Y2Mn3OsSi4 (P-4m2); DFT-LDA; near-Fermi-level density of states (DOS, window half-width ≈ 0.2 eV) 0.490 states/eV per atom; spin polarisation of the electronic states near the Fermi level -13.30 %; maximum site-projected spin moment 2.219 μ_B
Sr2AuAsO6 (C2/m), (010) in-plane biaxial strain of -1.5%; GGA-PBEsol; volume 13 Å³/atom
Sr4Li3AgTe4F4 (I-42m), -1% axial strain in the [110] direction; MACE-MPA-0 (machine-learned potential); E_strained − E_unstrained 0.498 meV per atom; σ (uniaxial, tension positive) -0.705 GPa
YGaCO (R-3m); r²SCAN; directionally averaged hole effective mass (harmonic mean) 0.292 m0; G_VRH 101.3 GPa; polycrystalline Young's modulus (Hill) 250.2 GPa; C11 312.1 GPa; C12 75.75 GPa
La7YO12 (Pm), +0.8% biaxial strain in the (001) plane; GGA-PBEsol; E_strained − E_unstrained 1.159 meV per atom; direction-averaged in-plane stress σ_ip (positive for tension) 1.657 GPa
SrMgO4 (C2), +0.5% biaxial strain in the (100) plane; GGA-PBEsol; calculated electronic band gap 2.7 eV
YAu2Al2 (I4/mmm); HSE (remark: without LO-TO splitting); maximum zone-center phonon frequency (no LO-TO splitting) 310 cm^-1
carbonyl sulfide (COS) (R3m), (10-10) in-plane biaxial strain of +2%; rVV10; E_strained − E_unstrained 1.058 meV per atom; direction-averaged in-plane stress σ_ip (positive for tension) 0.388 GPa